{"formula": "(100) LaPt₃Sb surface", "sg": "I4mm", "case": "8.3 Å thick", "xc": "r²SCAN+D3(BJ)", "E_vac − E_F [eV]": 3.90}
{"formula": "LaCoPdP2", "case": "(110) film, about 8 Å thick ({100} on the underlying tetragonal axes), with Ru for the outermost Co", "xc": "HISS", "E_vac − E_F [eV]": 4.03}
{"formula": "(010) AuCu₅ surface", "sg": "Cmmm", "case": "11.0 Å thick", "xc": "PBEsol", "specific surface energy [J/m^2]": 1.90}
{"formula": "C₃Nb₂Ti", "sg": "C2/m", "case": "O substituting for C (OC) (site 1 of 2), 1 in every 18 substituted", "xc": "optPBE-vdW", "density of states within about 0.4 eV of the Fermi energy [states/eV per atom]": 0.326}
{"formula": "NiOZr₃", "sg": "Cmcm", "xc": "PBEsol", "density of states within about 0.4 eV of the Fermi energy [states/eV per atom]": 0.686}
{"formula": "Ti2Br4ICl", "sg": "Pm", "xc": "LDA", "remark": "doubtful: it includes the strain energy of another functional's geometry", "enthalpy of mixing ΔH_mix from the Ama2 end members TiBr₂I and TiBr₂Cl [meV/atom]": 3.857}
{"formula": "Co₂NbTi₂W", "sg": "I4/mmm", "xc": "HSEsol", "density of states within about 0.4 eV of the Fermi energy [states/eV per atom]": 0.633}
{"formula": "(001) CoCu₅Ti₆ surface", "sg": "C2/m", "case": "12.6 Å thick", "xc": "LDA", "net spin moment [μB/atom]": 0.01}
{"formula": "CaCu2O3", "sg": "Pmmn", "case": "Pb substituting for Cu, 1 in 16", "xc": "r²SCAN", "density of states within about 0.4 eV of the Fermi energy [states/eV per atom]": 0.285}
{"formula": "CsNaHgTe2", "sg": "I-4m2", "case": "neutral Hg vacancy, 45-atom cell, from the pure elements", "xc": "LDA", "remark": "doubtful: it includes the strain energy of another functional's geometry", "E_f [eV]": 1.90}
{"formula": "ordered Ba₀.₈Sr₀.₂Zn", "sg": "P4/mmm", "xc": "r²SCAN+SOC", "density of states within about 0.2 eV of the Fermi energy [states/eV per atom]": 0.798}
{"formula": "CrN₃Sr₂", "sg": "P1̄", "xc": "PBEsol+DMFT", "maximum long-time d-shell magnetic moment in the paramagnetic phase [μ_B]": 0.063, "largest unscreened (instantaneous) d-shell local moment [μ_B]": 1.722}
{"formula": "C₄NTi₄W", "sg": "R3̄m", "case": "P substituting for N (PN), 1 in every 4 substituted", "xc": "PBEsol", "energy of substitution [eV]": 3.41}
{"formula": "C₃FeLa₃", "sg": "Cmcm", "xc": "PBEsol", "density of states within about 0.4 eV of the Fermi energy [states/eV per atom]": 0.647, "spin polarization near the Fermi level [%]": -0.34, "largest atomic spin magnetic moment [μ_B]": 0.371}
{"formula": "As₂Ca₂Pt", "case": "(001)-oriented film, thickness: approx. 10 Å, indexing: ordered cell, substitution: Bi for outermost As", "xc": "PBEsol", "E_vac − E_F [eV]": 4.48}
{"formula": "Ba4Zn2AsP3", "sg": "P1", "xc": "r²SCAN0", "calculated band gap [eV]": 1.58}
{"formula": "Hf₄S₈Te₂Zr", "case": "Cl substituting for S (ClS) (site 2 of 4) in a sheet, 1 in every 24 substituted", "xc": "WC", "remark": "doubtful: it includes the strain energy of another functional's geometry", "energy of substitution [eV]": -0.32}
{"formula": "Cu2HfAs2", "sg": "P-3m1", "case": "neutral Li interstitial, 30-atom cell", "xc": "TM", "density of states within about 0.4 eV of the Fermi energy [states/eV per atom]": 0.267}
{"formula": "MgO₃Pd", "sg": "R3̄", "xc": "HSE06", "directional harmonic mean hole mass ⟨1/m_h*⟩⁻¹ [m_e]": 3.003}
{"formula": "BaVS3", "sg": "Cmc21", "case": "(110) surface, 11.5 Å film", "xc": "r²SCAN", "remark": "doubtful: this method may have relaxed the cell to another structure than the given one", "IP [eV]": 3.96}
{"formula": "Pd₂Sn", "sg": "P6̄2m", "xc": "r²SCAN", "lattice parameter along the a axis [Å]": 7.402, "lattice parameter c [Å]": 3.222}
{"formula": "Ta3MoN4", "sg": "P2/m", "case": "(110) surface, 10.0 Å film", "xc": "MACE-MPA-0 (machine-learned potential)", "specific surface energy [J/m^2]": 1.92}
{"formula": "MgPtRh₂", "sg": "P4/mmm", "case": "Cd substituting for Mg (CdMg), 1 in every 8 substituted", "xc": "r²SCAN", "energy of substitution [eV]": 1.31}
{"formula": "HfZrTiNi4P4", "sg": "Pm", "xc": "HSE06", "calculated band gap [eV]": 0.00}
{"formula": "PtNi2", "sg": "Cmcm", "case": "(010) surface, 11.0 Å film", "xc": "LDA", "remark": "doubtful: it includes the strain energy of another functional's geometry", "specific surface energy [J/m^2]": 2.48}
{"formula": "(110) C₂CuNa surface", "sg": "P4/mmm", "case": "15.8 Å thick", "xc": "PBEsol+D3(BJ)", "IP [eV]": 5.25}
{"formula": "Mo₂Nb₂S₃Se₅", "sg": "Cm", "case": "nanosheet, 2-layer slab", "xc": "r²SCAN+rVV10", "remark": "doubtful: the gap is so narrow that the bands may be crossed or inverted", "calculated band gap [eV]": 0.05}
{"formula": "CaIr₂Si₂Sr", "sg": "P4mm", "case": "neutral Ir antisite on the Si site (IrSi) (site 2 of 2), supercell size: 24 atoms", "xc": "r²SCAN-L", "density of states within about 0.4 eV of the Fermi energy [states/eV per atom]": 0.506}
{"formula": "AsAuCs₅P", "sg": "R3m", "xc": "r²SCAN", "formation enthalpy [eV per atom]": -0.50}
{"formula": "Cl₆In₂NaSc", "sg": "R3", "case": "Mg substituting for In (MgIn) (site 2 of 2), 1 in every 8 substituted", "xc": "HSE06", "calculated largest E_g near the Fermi energy [eV]": 3.689, "calculated occupied-unoccupied gap [eV]": 0.138, "total spin magnetic moment of the cell [μ_B]": 1, "largest atomic spin magnetic moment [μ_B]": 0.226}
{"formula": "(110) Mn₄RhTa₅ surface", "sg": "P4/mmm", "case": "8.5 Å thick", "xc": "MACE-MPA-0 (machine-learned potential)", "specific surface energy [J/m^2]": 2.31}
{"formula": "(100) AuV surface", "sg": "P2₁/m", "case": "8.2 Å thick", "xc": "HISS", "calculated band gap [eV]": 0.00}